Computed values

Calculations on a C atom (bonded to 6 Ti of the surface) of reacted Mo(CO)6 (split into C4MoO4 (on Ti), C (on Ti), O (on Ti) and CO (on Ti)) on Ti(0001) (clean surface) (surface coverage 0.84 nm⁻²) with PBEsol ΔSCF on r2SCAN+rVV10 geometries (remark: not checked against measurements; other products may be lower) yield a core-level C 1s binding-energy shift (relative to C bonded to O and Mo in gaseous hexacarbonylmolybdenum, after adding the adsorbate-free surface's work function) of -6.66 eV.
With PBEsol on r2SCAN geometries, we obtain for Si at the O position (SiO) in IrO2 (P42/mnm, no. 136) (remark: not checked against measurements) a solution energy (against bulk Si and O2) of 3.51 eV.
Calculations on As at the Zn position (AsZn) in wurtzite ZnO (P63mc, no. 186) (spin-polarized, total moment 0 μB at charge state +3 and 1 μB at charge state +2) with HISS (remark: one charge is never the lowest (negative U); such values missed their lab check) yield a vertical photoionization energy (electron release from charge +2) of 2.47 eV and a vertical emission energy if radiative (hole capture at charge +2) of 0.99 eV.
Calculations on an O atom (bonded to 2 In and 1 Ga; to 3 In and 1 Ga without the defect; 2.51 Å from the defect) at an O vacancy holding one H (charge -1; as H on metal; the missing O was bonded to 1 In, 1 Ga and 1 Zn; nearest metals In at 1.9 Å, Ga at 2.0 Å, Zn at 2.4 Å, In at 2.5 Å and Ga at 3.0 Å) in amorphous In-Ga-Zn oxide (In:Ga:Zn = 3:2:1) with DFT (r2SCAN) (remark: such values missed their lab check; a learned potential made the glass; it may ionize in a larger cell; metals trap two of the electrons, and in HSE06 such forms are almost never as stable as charge +1; includes a lasting rearrangement of the glass) yield a quadrupole coupling C_Q of ¹⁷O of 2.73 MHz and a field-gradient asymmetry η of 0.32.
With r2SCAN+rVV10//rev-vdW-DF2, we obtain for the sublimation 1/3 Ag3(C8H10F3N2)3(s) → AgC8F3H10N2(g) (C8H10F3N2 has SMILES CC(C)(C)c1cc(C(F)(F)F)[n-]n1) (molecular crystal, P21/c, Z = 4 (primitive cell), ordered model of the disordered structure) (remark: the same calculation in rev-vdW-DF2 missed its lab check on differences between like compounds) a static sublimation energy (no vibrations) of 300.7 kJ/mol and a sublimation enthalpy at 298 K (estimated as the static energy minus 2RT) of 295.7 kJ/mol.
With r2SCAN ΔSCF on r2SCAN+rVV10 geometries, we obtain for a surface Ta atom (bonded to H and 10 Ta, and to C of the adsorbate; 0.1 Å above the adsorbate-free surface's top heavy atom; one of 3 alike) beside reacted InMe3 (split into CH3In (on Ta) and 2 × CH3 (on Ta)) on bare Ta(110) (coverage 0.81 per nm²) (remark: its lab check passed, but had no case like this; other products may be lower) a core-level Ta 4f7/2 binding energy (from the Fermi level, calibrated to one measured line) of 22.05 eV, a core-level Ta 4f7/2 binding-energy shift (relative to the substrate's own line) of 0.48 eV, an initial-state part of the Ta 4f7/2 shift (relative to the substrate's own line) of 0.58 eV and a final-state (screening) part of the Ta 4f7/2 shift (relative to the substrate's own line) of -0.10 eV.
Calculations on the gas-phase ligand exchange WH(O)F3 + SiH4 → WH2(O)F2 + SiH3F with PBE0-D3(BJ)//ωB97X-D3(BJ) (remark: not checked against measurements) yield a reaction enthalpy at 298 K of -3.9 kJ/mol.
Calculations on an O atom (bonded to 2 Ga and 1 Zn; 2.87 Å from the defect) at an O vacancy holding one H (charge +1; as H on metal; the missing O was bonded to 2 Ga and 1 Zn; nearest metals Ga at 1.7 Å, Zn at 2.0 Å, Ga at 2.5 Å, Zn at 2.9 Å and Ga at 3.1 Å) in amorphous Ga-Zn oxide (Ga:Zn = 2:1) with DFT (r2SCAN) (remark: such values missed their lab check; a learned potential made the glass; includes a lasting rearrangement of the glass) yield a quadrupole coupling C_Q of ¹⁷O of 4.68 MHz and a field-gradient asymmetry η of 0.46.
With DFT (r2SCAN), we obtain for Zn_Al near the a-Al2O3/a-InGa3Zn2O8 interface (4.8 Å into the amorphous Al2O3 from interface 2, at a site bonded to 5 O, Fermi level at the VBM of amorphous InGa3Zn2O8, against hcp Zn and fcc Al) (remark: one site in one model; not checked against measurements) a formation energy (charge 0) of 5.52 eV and a formation energy (charge -1) of 6.05 eV.
With HSE06-D3(BJ)//r2SCAN+rVV10, we obtain for the reaction O-H* + O-Mg(EtCp)* → (O)2Mg* + EtCpH (later ligand exchange; following O-H* + Mg(EtCp)2 → O-Mg(EtCp)* + EtCpH; the grafted Mg is bonded to one O and one OH of the surface) on a-SiO2 at a surface coverage of 4.1 OH/nm² (slab area 1.45 nm² per cell) (remark: one patch of a glass that a learned potential made) a lowest unoccupied level of the slab (after the step, with any gaseous product gone, relative to vacuum) of -3.03 eV.
With hybrid DFT (HSE06), we obtain for Sn at the Al position (SnAl) in α-Al2O3 (spin-polarized, total moment 0 μB at charge state +1 and 1 μB at charge state 0) (remark: one charge is never the lowest (negative U)) a mass-weighted displacement ΔQ between the charge states (+1/0) of 2.53 amu^½ Å and a largest displacement of an atom between the charge states (+1/0) of 0.19 Å.
With r2SCAN+rVV10 + harmonic transition-state theory on rescaled rev-vdW-DF2 geometries and vibrations, we obtain for outward diffusion of N at the Ru(10-11) surface (1.5 N atoms/nm², from its most stable site up to 2.15 Å deep to that on the surface) (remark: the same calculation in rev-vdW-DF2 missed its lab check) a log10 of the rate constant in s⁻¹ (200 °C) of 11.5, a log10 of the rate constant in s⁻¹ (300 °C) of 11.8 and a log10 of the rate constant in s⁻¹ (400 °C) of 12.1.